Calculated properties

Q: What does optB88-vdW give for monoclinic AsIn5NP2Sb (space group Pm) (remark: doubtful: it includes the strain energy of another functional's geometry)?
A: The formation energy referenced to the R3m phases of In5NAs3Sb and In5NP3Sb is 2.162 meV per atom.

Task: estimate the DFT (r2SCAN) result for monoclinic AsIn10N2P5Sb2 (space group Pm) (remark: doubtful: it includes the strain energy of another functional's geometry).
Answer: formation energy referenced to the R3m phases of In5NAs3Sb and In5NP3Sb 1.779 meV per atom

Q: What does DFT (PBEsol) give for monoclinic As5In10N2PSb2 (space group Pm) (remark: doubtful: the cell and its end members may not have kept one structure)?
A: The formation energy referenced to the R3m phases of In5NAs3Sb and In5NP3Sb is 1.652 meV per atom.